Simulation summary

bimolecular gas-phase exchange SnH3Cl + BH3 → SnH4 + BH2Cl; transition-state theory with Eckart tunneling on ωB97M-V//ωB97X-D3(BJ) (remark: not checked against measurements; overstated, as the saddle lies below the reactants); log10 rate constant (cm3 molecule-1 s-1, 100 °C, high-P limit): -14.0; log10 rate constant (cm3 molecule-1 s-1, 200 °C, high-P limit): -13.7; log10 rate constant (cm3 molecule-1 s-1, 300 °C, high-P limit): -13.5; log10 rate constant (cm3 molecule-1 s-1, 400 °C, high-P limit): -13.3